Computed values

Fe7Co2 in P-3m1; r²SCAN; bulk modulus B 195 GPa